PBEsol+D3(BJ) run on triclinic As2Ga7P4Sb in No. 1, neutral Cu interstitial defect, 28-atom host supercell, chemical potentials taken from the elemental phases (remark: doubtful: it includes the strain energy of another functional's geometry) finished: formation enthalpy = 2.16 eV
rev-vdW-DF2 run on orthorhombic carbon (C) in No. 69, neutral native C interstitial, calculated in a cell of 24 atoms (remark: doubtful: the moment doesn't fit the electron count, so bands are partly filled on this k-mesh) finished: cell spin magnetic moment = 0.721 μ_B, maximum local spin moment = 0.074 μ_B
PBEsol run on monoclinic CaS4Ti2 in No. 10 finished: density of states within about 0.4 eV of the Fermi energy = 0.545 states/eV per atom
HSEsol run on rhombohedral barium hexafluorostannate (BaSnF6) in No. 148, (11-20) slab, 11.4 Å thick film finished: ionization potential = 10.99 eV
HSE06@PBE run on chalcopyrite MgSnAs2 in I-42d, (110) surface, 10.8 Å film finished: calculated E_gap = 1.40 eV
SevenNet-l3i5 (machine-learned potential) run on In3GaAl2Sb6 in P-4m2, neutral Al vacancy, 24-atom cell, from the pure elements finished: formation enthalpy = 1.29 eV
WC run on B11 TiAg in P4/nmm, (110) surface, 8.1 Å film finished: density of states within about 0.2 eV of the Fermi energy = 1.147 states/eV per atom
PBE run on cubic Cd4Se3Te in No. 215 finished: volume = 31.3 Å³ per atom
PBE run on monoclinic GeLi2N2O2Sn in No. 7 (remark: doubtful: it includes the strain energy of another functional's geometry) finished: E_mix (ref. LiSnNO and LiGeNO, both Pca21) = 8.070 meV atom⁻¹
MACE-MPA-0+D3(BJ) (machine-learned potential) run on trigonal Hf3I4P4Zr in No. 156 finished: B0 = 29 GPa
r²SCAN run on (010)-oriented orthorhombic AlInP2 surface in No. 26, 13.8 Å thick film finished: electron affinity (EA) = 3.81 eV
PBE run on rhombohedral HfN4TiZr2 in No. 160 finished: density of states within about 0.4 eV of the Fermi energy = 0.362 states/eV per atom
HSE06@PBE run on (001)-oriented anatase-type zirconium oxide surface, 5.3 Å thick film finished: ionization potential = 7.12 eV
PET-OMat-S (machine-learned potential) run on In2AlP2Sb in Imm2 finished: formation enthalpy = -0.22 eV/atom
PBE run on (100)-oriented tetragonal Pb4Se5Sn surface in No. 139, 4.3 Å thick film (remark: doubtful: it includes the strain energy of another functional's geometry) finished: surface formation energy = 0.23 J/m²
r2SCAN+rVV10 run on monoclinic C5Ge3Si4Sn4 in No. 6, N-on-C substitution (next to 2 Si and 2 Sn), substitution level 1/10 finished: density of states within about 0.4 eV of the Fermi energy = 0.116 states/eV per atom
PBE run on tetragonal HgMg6Sn in No. 123, neutral vacancy on the Hg sublattice, calculated in a cell of 32 atoms finished: density of states within about 0.4 eV of the Fermi energy = 0.392 states/eV per atom
PBEsol run on trigonal CN2Zr3 in No. 164 finished: minimum optical phonon frequency ω_min at the Γ point (imaginary modes negative) = 143.1 cm⁻¹
PBEsol run on rhombohedral CoFeSi4 in No. 166 finished: unit-cell edge length a = 3.780 Å, length of lattice vector c = 18.49 Å, crystal density = 4.945 g/cm³, average nearest-neighbor distance = 2.312 Å, minimum interatomic distance = 2.312 Å
PBEsol run on cubic AgNi2Te4 in No. 227 finished: volume = 23.7 Å³ per atom
optB88-vdW run on (100)-oriented alpha-niobium subcarbide surface in No. 62, 16.3 Å thick film finished: density of states within about 0.2 eV of the Fermi energy = 0.583 states/eV per atom
r2SCAN+D3(BJ) run on orthorhombic AsGaInN in No. 26 (remark: doubtful: it includes the strain energy of another functional's geometry) finished: E_mix (ref. In2NAs and Ga2NAs, both Pmc21) = 81.51 meV atom⁻¹
LDA run on cubic Cd4SSe3 in No. 215, As-on-S substitution, substitution level 1/4 (remark: doubtful: it includes the strain energy of another functional's geometry) finished: substitutional energy = 2.32 eV
r²SCAN run on monoclinic zinc metavanadate (ZnV2O6) in No. 5, neutral vacancy on the O sublattice (site 2 of 3), 36-atom host supercell, chemical potentials taken from the elemental phases (remark: doubtful: it includes the strain energy of another functional's geometry) finished: formation enthalpy = 3.82 eV
LDA run on (110)-oriented tetragonal PbSc2Zn surface in No. 123, 7.4 Å thick film (remark: doubtful: it includes the strain energy of another functional's geometry) finished: surface formation energy = 1.18 J/m²
LDA run on orthorhombic MoSeTe in No. 31, 2D sheet, thickness 1 layer (remark: doubtful: it includes the strain energy of another functional's geometry) finished: formation enthalpy = -0.31 eV/atom
PBE run on monoclinic Mg3Te8Zn5 in No. 8 finished: average distance between Mg and its 4 nearest neighbours = 2.801 Å, average distance between Zn and its 4 nearest neighbours = 2.691 Å
r2SCAN+D3(BJ) run on Cs2Ge2Br3I3 in Cm, neutral Br vacancy (next to 1 Ge), 30-atom cell (remark: doubtful: the moment doesn't fit the electron count, so bands are partly filled on this k-mesh) finished: cell spin magnetic moment = 0.823 μ_B, maximum local spin moment = 0.091 μ_B
HSE06 run on GaAlPSb in P3m1, (11-20) surface, 6.2 Å film finished: ionization potential = 5.48 eV
LDA run on monoclinic LaNb2O8Sc in No. 5 finished: average distance between Nb and its 4 nearest neighbours = 1.891 Å
PBEsol run on orthorhombic AlAs2Ga3N2 in No. 35 finished: unit-cell edge length a = 7.116 Å, b-axis length = 7.185 Å, length of lattice vector c = 5.074 Å
SCAN run on (001)-oriented NaCl-type thallous iodide surface, 7.1 Å thick film finished: electron affinity (EA) = 2.60 eV [experimental value: TlI (Cmcm): electron affinity 3 eV (p-type)]